Calculated properties

Au1 In1 P2 in P-4m2, #115; PET-OMat-S (machine-learned potential); softest optical mode frequency at q = 0 (negative if unstable) 69.55 1/cm
Co3 Fe1 in Pmmm, #47; DFT-PBEsol; maximum distance from Fe to its first-shell neighbors 2.473 Å
Br2 Pb1, atomically thin sheet; DFT-r2SCAN; hole effective mass (harmonic mean over directions) 2.202 m0; average in-plane Young's modulus Y2D 15.52 N/m
anatase TiO2 in I41/amd; PBE0; calculated min. direct gap 4.650 eV [observed: smallest direct gap 3.5 eV (anatase)]
Sr2RuNbO6 in P4/mmm; DFT (LDA); net magnetic moment μ 0.1 Bohr magnetons per atom
S2 Se2 Sn1 Zr1, atomically thin sheet; HSE03; calculated band gap 0.5 eV
Bi1 La2 Sb3 in Aem2, #39, -2% isotropic strain within the (001) plane; DFT-PBEsol; maximum distance from La to its first-shell neighbors 3.461 Å; (001) out-of-plane strain 1.043 %
B3 Ga1 N2 P2 in Cm, #8; PBE+D3(BJ); formation energy -0.2 eV per atom
Bi6 Ca2 Mn2 O13 in Pm, #6; DFT-r2SCAN; calculated lowest unoccupied minus highest occupied band energy on the Brillouin-zone sampling grid (can exceed the band gap, 0 if smaller than 0.1 eV) 1.65 eV
Ca1 Cu1 P1 in P6_3/mmc, #194, lattice fixed to that of SrCuP; DFT-r2SCAN; electronic DOS in a window of about ±0.2 eV centered on the Fermi energy 0.097 states/eV per atom
Al3 N4 Sc1 in Pm-3m, #221, uniaxial [110] strain of +2%; DFT-PBEsol (remark: without LO-TO splitting); top zone-centre optical mode 717 1/cm
C1 Co3 Pb1 in Pm-3m, #221; DFT-PBE; cell volume per atom 12 Å^3/atom